{"compound": "amorphous Si₂N₂O surface bearing 1.7 NH₂, 3.4 OH and 3.4 NH nm⁻²", "system": "Al atom (bonded to 3 Cl, and to O of the surface) of intact adsorbed AlCl3, coverage 0.85 × 10¹⁴ cm⁻²", "method": "r2SCAN+rVV10", "remark": "one small patch, and a learned potential made the glass; the surface is metastable, as it has a lower form; a bond of the surface opens", "shortest bond length Al-Cl [Å]": 2.12, "longest bond length Al-Cl [Å]": 2.18, "bond length Al-O (to the surface) [Å]": 1.76, "height above the adsorbate-free surface's top heavy atom [Å]": 1.2}